| Crystal | Space group | System | Theory | Remark | Substitutional energy [eV] |
|---|---|---|---|---|---|
| cubic Sc$_{3}$SiC | #221 | substitutional germanium impurity at the silicon site (Ge$_\text{Si}$), 1/8 substitution | MACE-MPA-0 (machine-learned potential) | - | -0.37 |
| hexagonal La-Pt-Zn compound LaPt$_{2}$Zn$_{3}$ | #191 | substitutional silver impurity at the zinc site (Ag$_\text{Zn}$), 1/18 substitution | r²SCAN | doubtful | 0.52 |
| monoclinic WMoS$_{2}$Te$_{2}$ | #11 | substitutional scandium impurity at the molybdenum site (Sc$_\text{Mo}$), 1/4 substitution | r2SCAN+D3(BJ) | - | -1.57 |
| tetragonal zirconium telluride Zr$_{5}$Te$_{4}$ | #87 | substitutional hafnium impurity at the zirconium site (Hf$_\text{Zr}$) (7-fold site), 1/15 substitution | PBEsol | - | 0.40 |
| AlB2-type ZrB2 | P6/mmm | Co substituting for Zr, 1 in 8 | r²SCAN | - | 4.57 |
| wurtsalt ZnZrN$_{2}$ | #156 | substitutional germanium impurity at the nitrogen site (Ge$_\text{N}$) (6-fold site), 1/18 substitution | HSE06 | - | 4.27 |
| triclinic SnPt$_{3}$S$_{5}$Te$_{3}$ | #1 | substitutional selenium impurity at the tellurium site (Se$_\text{Te}$) (site 3 of 3), 1/6 substitution | rVV10 | - | -0.13 |
| rhombohedral indium gallium zinc oxide InGaZnO$_{4}$ | #160 | substitutional iron impurity at the gallium site (Fe$_\text{Ga}$), 1/7 substitution | r2SCAN-L | doubtful: it includes the strain energy of another functional's geometry | 2.21 |
| tetragonal lead selenide PbSe$_{2}$ | #140 | substitutional hafnium impurity at the lead site (Hf$_\text{Pb}$), 1/8 substitution | SCAN+rVV10 | doubtful | -1.09 |
| Sn3Te2S2 | P-1 | Sb substituting for Te, 1 in 10 | r2SCAN+D3(BJ) | doubtful: it includes the strain energy of another functional's geometry | 0.71 |
| monoclinic Pb$_{4}$SnSTe$_{4}$ | #8 | substitutional antimony impurity at the tellurium site (Sb$_\text{Te}$) (site 4 of 4), 1/12 substitution | optB86b-vdW | doubtful: it includes the strain energy of another functional's geometry | 1.24 |
| SrMg4Zn | Pmma | Cd substituting for Mg (next to 6 Mg, 4 Sr and 2 Zn), 1 in 16 | r²SCAN | - | -0.32 |
| trigonal InAl$_{5}$As$_{3}$Sb$_{3}$ | #156 | substitutional lead impurity at the indium site (Pb$_\text{In}$), 1/4 substitution | N12 | - | 1.27 |
| AgCu2 | C2/m | Au substituting for Ag (13-fold site), 1 in 12 | PBEsol | - | -0.27 |
| triclinic NbS$_{3}$ | - | substitutional zirconium impurity at the niobium site (Zr$_\text{Nb}$) (site 1 of 2), 1/8 substitution | rVV10 | - | -1.55 |
| trigonal tungsten hydride WH | #164 | substitutional molybdenum impurity at the tungsten site (Mo$_\text{W}$), 1/18 substitution | r²SCAN | - | -0.38 |